Calculated properties

crystal	symmetry	case	theory	remark	result
Si(110) surface with each topmost Si atom bonded to one H atom	-	etch step (*Si)(*SiH)2Si• + CHF3(g) → (*Si)(*SiH)2SiF + CHF2(g) (the dangling bond taking F from CHF3), 1.25 nm² cell	HSE06-D3(BJ)//r2SCAN+rVV10	this method missed its lab check on barriers; semilocal DFT tends to lower or remove radicals' barriers	activation barrier (from the adsorbed state) 1.44 eV; transition-state energy (relative to the separated reactants) 1.27 eV; reverse barrier (from the adsorbed products) 1.60 eV; overall barrier (largest rise from any state to a later one, desorption included) 1.44 eV
copper (Cu)	Fm-3m	pair of substitutional nickel (replacing copper) and interstitial hydrogen atoms, 108-site supercell	PBEsol on rescaled r2SCAN geometries	not checked against measurements	binding energy (of the most stable configuration found, positive if they attract) 0.179 eV
thermal ALD of CuAl on Al/Cu-terminated η2-CuAl(001) (axes b < c < a) from [Cu(iPr-amd)]2, then Al(C2H5)3	-	doses: 10 Pa for 2 s then 100 Pa for 10 s, with 5 s purges, iPr-amd: N,N'-diisopropylacetamidinate	a mean-field microkinetic model on optB88-vdW//rev-vdW-DF2 (worse than guessing on published processes)	this model missed its lab check; growth from the precursor alone may be false; the precursor already loosens a ligand as it lands; the model has no sink for the precursor's carbon, so any that stays limits growth; no growth of CuAl; that may be false, as this functional puts deposition too far uphill	net Al growth per cycle (100 °C) 0.00 atoms/nm²; net Cu growth per cycle (100 °C) 0.00 atoms/nm²
clean gold (111) surface	-	ordered monolayer of C6H6O (R-OH → RO* + ½ H2, R = phenyl), 3.43 molecules per nm², 1 per cell	rev-vdW-DF2	this kind of calculation missed its lab check; without the herringbone reconstruction	monolayer thickness (from the uncoated surface's top atom to the molecules', not counting H) 4.0 Å
elementary step AlH3(N(CH3)3)(ads) → AlH2(N(CH3)3)(ads) + H(ads) on Mo(110) bearing an Al precoverage of 14.3 nm⁻²	-	1.12 nm² cell	rev-vdW-DF2	this method missed its lab check on clean surfaces' barriers	activation barrier from the adsorbed reactant 0.34 eV; energy of the transition state relative to the gas-phase reactant -1.36 eV; energy of the transition state less that on the clean surface, both relative to the gas 2.10 eV
Eu-substituted m-phase Hf0.5Zr0.5O2 (P21/c) with a Eu cation fraction of 12.5% and a compensating O-vacancy fraction of 3.12%	-	stress-free, one quasi-random Hf14Zr14Eu4O62 cell	r2SCAN+rVV10	-	mean Bader charge of Eu 2.21 e; mean Bader charge of Hf 2.71 e; mean Bader charge of Zr 2.67 e; mean Bader charge of O -1.36 e
isolated Co adatom on a pseudomorphic Ru monolayer on Ta(110)	-	-	RPBE	not checked against measurements; it's partly embedded in the top layer; functionals disagree on its spin; the clean slab's structure differs between functionals; the added element's arrangement is assumed	barrier for exchange with a surface atom 0.550 eV
hafnon (hafnium silicate)	-	Al_Si-F_O pair, charge -1, spin 1/2, about Cs symmetry, nucleus: O with 1 Si at 1.63 Å and 2 Hf at 2.11 to 2.25 Å, 4.35 Å from the atom with the most spin, mean of 2 alike	hybrid DFT (HSE06)	this charge is never the stable one	principal ¹⁷O hyperfine value (smallest in size) -2.28 MHz; principal ¹⁷O hyperfine value (middle in size) -2.36 MHz; principal ¹⁷O hyperfine value (largest in size) -2.78 MHz; core-polarization part of the isotropic ¹⁷O hyperfine coupling -0.03 MHz
aluminum nitride (AlN)	-	Ca_Al-v_Al pair, net spin 1 μB at charge -1 and 2 μB at charge -2, in a metastable form at charge -2	r2SCAN + one-dimensional multiphonon theory with HSE06 coupling	the spin is unsure; a lower electronic state was found; the pair isn't bound at some charges; from an extrapolated curve; such values missed their lab check badly, and real capture can be far faster	direct multiphonon capture cross-section at 300 K (electron capture at charge -1) 3.2e-16 cm²
iridium (Ir)	Fm-3m	random substitution of iridium by ruthenium, 12.0 per 100 lattice sites, atoms at rest, averaged over directions	PBEsol + Kubo-Greenwood	spin-orbit coupling, which is left out, would probably raise it	residual resistivity 1.6 μΩ cm; residual resistivity per defect concentration 0.13 μΩ cm per % of sites
amorphous form of In2O3	-	O atom (bonded to 4 In at 2.08 to 2.38 Å), defect-free, quenched sample 5	HSE06 on r2SCAN geometries	such values missed their lab check; a learned potential made the glass	quadrupole coupling C_Q of ¹⁷O 1.94 MHz
transition state in the aqueous cleavage of the Ge-Si bond of Ge(SiH3)(OH)2-SiH3 (a cluster model of SiGe) by HF	-	1 further explicit water, etchant at 1 mol/L, direct path with no adduct; at this point: Ge-F forms, Ge-Si breaks and H transfer	ωB97M-V/SMD//B3LYP-D4	-	Ge-Si Wiberg bond order (bond to the leaving group) 0.36; intrinsic atomic orbital charge on the central Ge 1.12 e; intrinsic atomic orbital charge on the leaving Si 0.52 e; Ge-F Wiberg bond order (forming bond) 0.09
Ti diffusion along the Σ7 (0001) twist grain boundary in hcp Ru	-	-	RPBE	the same calculation in r2SCAN missed its lab check	activation energy including any defect formation (along [3-1-20]) 3.15 eV; activation energy including any defect formation (along [-15-40]) 3.15 eV; activation energy in the easiest direction minus the bulk's -1.58 eV; activation energy in the easiest direction minus the bulk's, plus the segregation energy -1.92 eV
amorphous form of Ga2O3	-	O atom (bonded to 3 Ga; 3.48 Å from the defect) at interstitial H (charge -1; as a hydroxyl; nearest metals Ga at 2.4 Å, Ga at 2.5 Å, Ga at 2.7 Å, Ga at 3.3 Å and Ga at 3.3 Å)	DFT (r2SCAN)	not checked against measurements; a learned potential made the glass; metals trap two of the electrons; includes a lasting rearrangement of the glass; without the cell's charged background, about 0.2 eV higher per unit of positive charge; with the core hole its sign may differ	initial-state O 1s binding-energy shift (relative to its element's mean in the defect-free film) -0.45 eV; initial-state O 1s binding-energy shift (relative to the same atom without the defect) -0.09 eV
cubic diamond (carbon)	-	Si_C-C_i pair, in its lowest form at each charge	DD-r2SCAN	-	lowest principal value of the elastic dipole (positive if it expands the crystal) (charge -2, Fermi level at the valence band top) 29.0 eV; middle principal value of the elastic dipole (positive if it expands the crystal) (charge -2, Fermi level at the valence band top) 40.4 eV; highest principal value of the elastic dipole (positive if it expands the crystal) (charge -2, Fermi level at the valence band top) 100.2 eV
adlayer of CuCp on Al/Cu-terminated θ-CuAl2(101)	-	1.41 nm² cell	rev-vdW-DF2	-	work function (4.3 per nm²) 4.60 eV; mean Bader charge per adsorbate (4.3 per nm²) -1.03 e
aqueous equilibrium [Cu(NO3)2(H2O)2]⁻ + NO3⁻ ⇌ [Cu(NO3)3]²⁻ + 2 H2O	-	ligand, in any protonation state: nitrate	LC-ωPBE-D3(BJ)/SMD//B3LYP-D4 with no outer waters	the same calculation in ωB97M-V/SMD missed its lab check; the method's mean absolute error on like measurements is 10.4 log units	log10 of the binding constant at 25 °C 0.9
gaseous BiPh	-	name: phenylbismuth	G0W0@ωB97X-D3(BJ)//ωB97X-D3(BJ)	not checked against measurements	binding energy of occupied level 19 (counted from the highest, with levels of like energy grouped) 19.6 eV; binding energy of occupied level 20 (counted from the highest, with levels of like energy grouped) 23.4 eV; binding energy of occupied level 21 (counted from the highest, with levels of like energy grouped) 26.3 eV
Zr substituting for Si near the interface of orthorhombic-phase Hf0.5Zr0.5O2(100) on amorphous SiO2	-	1.5 Å into the amorphous SiO2 from interface 1, at a site bonded to 4 O, Fermi level at the VBM of orthorhombic Hf0.5Zr0.5O2, against hcp Zr and Si	hybrid DFT (HSE06)	one site in one model; a hybrid's energy for a metal is a doubtful reference; not checked against measurements	formation energy (charge 0) -1.05 eV; formation energy (charge -1) 4.31 eV; formation energy (charge -2) 10.06 eV
gaseous ZnCpEt	-	name: (cyclopentadienyl)(ethyl)zinc	binary-encounter-Bethe (BEB) theory on G0W0 levels//ωB97X-D3(BJ)	not checked against measurements	electron-impact ionization rate coefficient (Maxwellian electrons, kT = 2 eV) 7.7e-16 m³/s; electron-impact ionization rate coefficient (Maxwellian electrons, kT = 3 eV) 5.3e-15 m³/s; electron-impact ionization rate coefficient (Maxwellian electrons, kT = 5 eV) 3e-14 m³/s; electron-impact ionization rate coefficient (Maxwellian electrons, kT = 10 eV) 1.5e-13 m³/s
near-interface oxygen interstitial in a-HfO2/ML-WS2	-	3.7 Å into the amorphous HfO2 from interface 2, bonded to 2 Hf at charge 0, bonded to 4 Hf at charge -2	TASK	one site in one model; a metastable level in HSE06; the defect moves or rebonds away from this site; its depth differs with its charge; the same calculation in HSE06 missed its lab check	transition level above valence band of monolayer WS2 (0/-1) 1.05 eV
perovskite SrZrO3 with 1 Mg and 1 W both substituting for Zr per 8 formula units	-	lowest arrangement found, stress-free, space group P-1, pseudocubic axes a ≤ b ≤ c, single domain at 0 K and fixed strain	r2SCAN+rVV10 with PBEsol's Born charges and ε∞	not checked against measurements	permittivity between fields of ±1 MV/cm (along b) 44.2; polarization induced by 1 MV/cm (along b) 3.82 μC/cm²; energy density stored at 1 MV/cm (along b) 1.88 J/cm³
amorphous In-Zn-O with In:Zn = 5:1	-	O atom (neighbours Zn at 1.89 Å (which has 4 O), In at 2.06 Å (5 O), In at 2.16 Å (4 O), In at 2.45 Å (6 O); 2.31 Å from the defect) at an O vacancy holding one H (charge +1; as H on metal; the missing O was bonded to 3 In; nearest metals In at 2.1 Å, In at 2.3 Å, In at 2.4 Å, Zn at 3.1 Å and In at 3.8 Å)	LAK ΔSCF on r2SCAN geometries	not checked against measurements; a learned potential made the glass; without the cell's charged background, about 0.2 eV higher per unit of positive charge	core-level O 1s binding-energy shift (relative to its element's mean in the defect-free film) 0.68 eV
ordered Hf0.5Zr0.5O2	Pc	N_O-Si_Hf pair, polar orthorhombic phase, Hf and Zr in alternate (001) planes, charge -1, at a 4-fold site of O, C1 symmetry, local vibrational mode: the highest of 3, mainly a stretch of Si-N	DFT (r2SCAN)	its lab check passed, but had no case like this	harmonic wavenumber 1004 cm-1; harmonic wavenumber (³⁰Si in place of ²⁸Si at the defect's Si) 993 cm-1; harmonic wavenumber (¹⁵N in place of ¹⁴N at the defect's N) 985 cm-1; harmonic wavenumber (¹⁸O in place of ¹⁶O at an O 1.64 Å from the defect's Si) 1001 cm-1